lithium magnesium aluminum fluoride (LiMgAlF6) [P321] was studied in r²SCAN, where its rms displacement of Li along c at 298 K equals 0.118 Å, its 298 K rms displacement ⟨u_⊥c²⟩^(1/2) of lithium atoms equals 0.111 Å, its rms displacement of Mg along c at 298 K equals 0.077 Å, its 298 K rms displacement ⟨u_⊥c²⟩^(1/2) of magnesium atoms equals 0.078 Å, its rms displacement of Al along c at 298 K equals 0.075 Å and its 298 K rms displacement ⟨u_⊥c²⟩^(1/2) of aluminum atoms equals 0.070 Å.
Within r2SCAN+U+rVV10, VO(OH)2 [C2/c] is found to have a root-mean-square displacement of vanadium atoms along a at 298 K of 0.073 Å, a u_rms(V) along b at 298 K of 0.066 Å, an rms displacement of V along c at 298 K of 0.064 Å, a root-mean-square displacement of oxygen atoms along a at 298 K of 0.093 Å, a u_rms(O) along b at 298 K of 0.080 Å and an rms displacement of O along c at 298 K of 0.086 Å.
Within r2SCAN+rVV10, Ca3SbP [Pnma] is found to have a root-mean-square displacement of phosphorus atoms along a at 298 K of 0.094 Å, a u_rms(P) along b at 298 K of 0.100 Å and an rms displacement of P along c at 298 K of 0.100 Å.
Cr(N2H5)2(SO4)2 [P-1] was studied in r2SCAN+rVV10, where its root-mean-square displacement of oxygen atoms along a at 298 K equals 0.127 Å, its u_rms(O) along b at 298 K equals 0.126 Å and its rms displacement of O along c at 298 K equals 0.137 Å.
Mg2GaO5B [Pbam] was studied in r²SCAN, where its root-mean-square displacement of boron atoms along a at 298 K equals 0.061 Å, its u_rms(B) along b at 298 K equals 0.060 Å, its rms displacement of B along c at 298 K equals 0.066 Å, its root-mean-square displacement of oxygen atoms along a at 298 K equals 0.063 Å, its u_rms(O) along b at 298 K equals 0.064 Å and its rms displacement of O along c at 298 K equals 0.074 Å.
C3H4CuN3S [P21/c] was studied in r2SCAN+rVV10, where its root-mean-square displacement of nitrogen atoms along a at 298 K equals 0.119 Å, its u_rms(N) along b at 298 K equals 0.123 Å, its rms displacement of N along c at 298 K equals 0.106 Å, its root-mean-square displacement of hydrogen atoms along a at 298 K equals 0.202 Å, its u_rms(H) along b at 298 K equals 0.217 Å and its rms displacement of H along c at 298 K equals 0.212 Å.
kesterite ZnAg2GeSe4 was studied in r²SCAN, where its rms displacement of Ag along c at 298 K equals 0.191 Å, its 298 K rms displacement ⟨u_⊥c²⟩^(1/2) of silver atoms equals 0.191 Å, its rms displacement of Zn along c at 298 K equals 0.138 Å, its 298 K rms displacement ⟨u_⊥c²⟩^(1/2) of zinc atoms equals 0.139 Å, its rms displacement of Ge along c at 298 K equals 0.111 Å and its 298 K rms displacement ⟨u_⊥c²⟩^(1/2) of germanium atoms equals 0.108 Å.
niobium palladium selenide (Nb2Pd3Se8) [Pbam] was studied in r²SCAN, where its root-mean-square displacement of selenium atoms along a at 298 K equals 0.099 Å, its u_rms(Se) along b at 298 K equals 0.096 Å and its rms displacement of Se along c at 298 K equals 0.095 Å.
barium lanthanum palladium oxide (BaLa2PdO5) [P4/mbm] was studied in r²SCAN, where its rms displacement of O along c at 298 K equals 0.094 Å and its 298 K rms displacement ⟨u_⊥c²⟩^(1/2) of oxygen atoms equals 0.102 Å.
intermetallic Fe6Ga5 [C2/m] was studied in r²SCAN, where its root-mean-square displacement of iron atoms along a at 298 K equals 0.077 Å, its u_rms(Fe) along b at 298 K equals 0.080 Å, its rms displacement of Fe along c at 298 K equals 0.078 Å, its root-mean-square displacement of gallium atoms along a at 298 K equals 0.086 Å, its u_rms(Ga) along b at 298 K equals 0.088 Å and its rms displacement of Ga along c at 298 K equals 0.092 Å.
MgCaBaAsP [Cmc21] was studied in r2SCAN+rVV10, where its root-mean-square displacement of phosphorus atoms along a at 298 K equals 0.082 Å, its u_rms(P) along b at 298 K equals 0.095 Å and its rms displacement of P along c at 298 K equals 0.123 Å.
Within r2SCAN+U, Sr2FeGaO5 [Cmc21] is found to have a root-mean-square displacement of strontium atoms along a at 298 K of 0.069 Å, a u_rms(Sr) along b at 298 K of 0.086 Å, an rms displacement of Sr along c at 298 K of 0.089 Å, a root-mean-square displacement of iron atoms along a at 298 K of 0.075 Å, a u_rms(Fe) along b at 298 K of 0.077 Å and an rms displacement of Fe along c at 298 K of 0.083 Å.
calcium magnesium oxide (CaMg3O4) [Pmmm] was studied in r²SCAN, where its root-mean-square displacement of oxygen atoms along a at 298 K equals 0.073 Å, its u_rms(O) along b at 298 K equals 0.075 Å and its rms displacement of O along c at 298 K equals 0.071 Å.
KNdW2O8 [C2/m] was studied in r²SCAN, where its root-mean-square displacement of tungsten atoms along a at 298 K equals 0.069 Å, its u_rms(W) along b at 298 K equals 0.067 Å, its rms displacement of W along c at 298 K equals 0.067 Å, its root-mean-square displacement of oxygen atoms along a at 298 K equals 0.093 Å, its u_rms(O) along b at 298 K equals 0.092 Å and its rms displacement of O along c at 298 K equals 0.091 Å.
BaSr2Y6O12 [P-6] was studied in r²SCAN, where its rms displacement of Ba along c at 298 K equals 0.103 Å, its 298 K rms displacement ⟨u_⊥c²⟩^(1/2) of barium atoms equals 0.111 Å, its rms displacement of Sr along c at 298 K equals 0.071 Å, its 298 K rms displacement ⟨u_⊥c²⟩^(1/2) of strontium atoms equals 0.082 Å, its rms displacement of Y along c at 298 K equals 0.061 Å and its 298 K rms displacement ⟨u_⊥c²⟩^(1/2) of yttrium atoms equals 0.069 Å.
ThSi2-type yttrium disilicide [I41/amd] was studied in r²SCAN, where its rms displacement of Y along c at 298 K equals 0.112 Å, its 298 K rms displacement ⟨u_⊥c²⟩^(1/2) of yttrium atoms equals 0.093 Å, its rms displacement of Si along c at 298 K equals 0.111 Å and its 298 K rms displacement ⟨u_⊥c²⟩^(1/2) of silicon atoms equals 0.100 Å.
Within r2SCAN+U, CaMg14CoO16 [P4/mmm] is found to have an rms displacement of O along c at 298 K of 0.066 Å and a 298 K rms displacement ⟨u_⊥c²⟩^(1/2) of oxygen atoms of 0.065 Å.
strontium calcium aluminum phosphide (Sr2CaAl2P4) [C2/m] was studied in r²SCAN, where its root-mean-square displacement of strontium atoms along a at 298 K equals 0.104 Å, its u_rms(Sr) along b at 298 K equals 0.103 Å, its rms displacement of Sr along c at 298 K equals 0.107 Å, its root-mean-square displacement of calcium atoms along a at 298 K equals 0.095 Å, its u_rms(Ca) along b at 298 K equals 0.087 Å and its rms displacement of Ca along c at 298 K equals 0.092 Å.
calcium lanthanum tin oxide (CaLa2SnO6) [R-3] was studied in r²SCAN, where its rms displacement of Ca along c at 298 K equals 0.078 Å, its 298 K rms displacement ⟨u_⊥c²⟩^(1/2) of calcium atoms equals 0.072 Å, its rms displacement of La along c at 298 K equals 0.105 Å, its 298 K rms displacement ⟨u_⊥c²⟩^(1/2) of lanthanum atoms equals 0.082 Å, its rms displacement of Sn along c at 298 K equals 0.065 Å and its 298 K rms displacement ⟨u_⊥c²⟩^(1/2) of tin atoms equals 0.060 Å.
NaC2O2 [P21/c] was studied in r²SCAN, where its root-mean-square displacement of oxygen atoms along a at 298 K equals 0.140 Å, its u_rms(O) along b at 298 K equals 0.135 Å and its rms displacement of O along c at 298 K equals 0.124 Å.
Within r²SCAN, SrGe2P2 [P42mc] is found to have an rms displacement of Sr along c at 298 K of 0.121 Å, a 298 K rms displacement ⟨u_⊥c²⟩^(1/2) of strontium atoms of 0.126 Å, an rms displacement of Ge along c at 298 K of 0.090 Å, a 298 K rms displacement ⟨u_⊥c²⟩^(1/2) of germanium atoms of 0.089 Å, an rms displacement of P along c at 298 K of 0.110 Å and a 298 K rms displacement ⟨u_⊥c²⟩^(1/2) of phosphorus atoms of 0.096 Å.
Within r²SCAN, NiGe3P4 [I-42m] is found to have an rms displacement of Ni along c at 298 K of 0.077 Å, a 298 K rms displacement ⟨u_⊥c²⟩^(1/2) of nickel atoms of 0.078 Å, an rms displacement of Ge along c at 298 K of 0.078 Å, a 298 K rms displacement ⟨u_⊥c²⟩^(1/2) of germanium atoms of 0.079 Å, an rms displacement of P along c at 298 K of 0.078 Å and a 298 K rms displacement ⟨u_⊥c²⟩^(1/2) of phosphorus atoms of 0.079 Å.
Within r²SCAN, hafnium tin oxide (HfSnO4) [Cmmm] is found to have a root-mean-square displacement of oxygen atoms along a at 298 K of 0.077 Å, a u_rms(O) along b at 298 K of 0.077 Å and an rms displacement of O along c at 298 K of 0.064 Å.
Within r²SCAN, NaTbP2S6 [P-1] is found to have a root-mean-square displacement of sodium atoms along a at 298 K of 0.186 Å, a u_rms(Na) along b at 298 K of 0.175 Å, an rms displacement of Na along c at 298 K of 0.253 Å, a root-mean-square displacement of terbium atoms along a at 298 K of 0.110 Å, a u_rms(Tb) along b at 298 K of 0.105 Å and an rms displacement of Tb along c at 298 K of 0.104 Å.
lithium hexahydroxoplatinate(IV) (Li2Pt(OH)6) [P-3] was studied in r2SCAN+rVV10, where its rms displacement of Li along c at 298 K equals 0.131 Å, its 298 K rms displacement ⟨u_⊥c²⟩^(1/2) of lithium atoms equals 0.118 Å, its rms displacement of Pt along c at 298 K equals 0.079 Å, its 298 K rms displacement ⟨u_⊥c²⟩^(1/2) of platinum atoms equals 0.072 Å, its rms displacement of O along c at 298 K equals 0.101 Å and its 298 K rms displacement ⟨u_⊥c²⟩^(1/2) of oxygen atoms equals 0.100 Å.
potassium cobalt selenide (KCo2Se2) [I4/mmm] was studied in r²SCAN, where its rms displacement of K along c at 298 K equals 0.159 Å, its 298 K rms displacement ⟨u_⊥c²⟩^(1/2) of potassium atoms equals 0.136 Å, its rms displacement of Co along c at 298 K equals 0.118 Å, its 298 K rms displacement ⟨u_⊥c²⟩^(1/2) of cobalt atoms equals 0.098 Å, its rms displacement of Se along c at 298 K equals 0.104 Å and its 298 K rms displacement ⟨u_⊥c²⟩^(1/2) of selenium atoms equals 0.099 Å.
Within r2SCAN+rVV10, SnB2O3F2 [P31m] is found to have an rms displacement of Sn along c at 298 K of 0.083 Å, a 298 K rms displacement ⟨u_⊥c²⟩^(1/2) of tin atoms of 0.084 Å, an rms displacement of B along c at 298 K of 0.081 Å, a 298 K rms displacement ⟨u_⊥c²⟩^(1/2) of boron atoms of 0.066 Å, an rms displacement of O along c at 298 K of 0.095 Å and a 298 K rms displacement ⟨u_⊥c²⟩^(1/2) of oxygen atoms of 0.068 Å.
BaB4Se7 [Pmn21] was studied in r²SCAN, where its root-mean-square displacement of selenium atoms along a at 298 K equals 0.080 Å, its u_rms(Se) along b at 298 K equals 0.085 Å and its rms displacement of Se along c at 298 K equals 0.081 Å.
AgInTeSe [I212121] was studied in r2SCAN+rVV10, where its root-mean-square displacement of silver atoms along a at 298 K equals 0.218 Å, its u_rms(Ag) along b at 298 K equals 0.198 Å, its rms displacement of Ag along c at 298 K equals 0.198 Å, its root-mean-square displacement of indium atoms along a at 298 K equals 0.140 Å, its u_rms(In) along b at 298 K equals 0.144 Å and its rms displacement of In along c at 298 K equals 0.136 Å.
Within r²SCAN, Rb2Zn(H2P2O7)2·2H2O [P-1] is found to have a root-mean-square displacement of oxygen atoms along a at 298 K of 0.140 Å, a u_rms(O) along b at 298 K of 0.150 Å and an rms displacement of O along c at 298 K of 0.131 Å.
Within r²SCAN, D019 SnMn3 is found to have an rms displacement of Mn along c at 298 K of 0.084 Å, a 298 K rms displacement ⟨u_⊥c²⟩^(1/2) of manganese atoms of 0.090 Å, an rms displacement of Sn along c at 298 K of 0.079 Å and a 298 K rms displacement ⟨u_⊥c²⟩^(1/2) of tin atoms of 0.078 Å.
zirconium niobium carbide (Zr3NbC4) [R-3m] was studied in r²SCAN, where its rms displacement of Zr along c at 298 K equals 0.050 Å, its 298 K rms displacement ⟨u_⊥c²⟩^(1/2) of zirconium atoms equals 0.049 Å, its rms displacement of Nb along c at 298 K equals 0.051 Å, its 298 K rms displacement ⟨u_⊥c²⟩^(1/2) of niobium atoms equals 0.062 Å, its rms displacement of C along c at 298 K equals 0.060 Å and its 298 K rms displacement ⟨u_⊥c²⟩^(1/2) of carbon atoms equals 0.060 Å.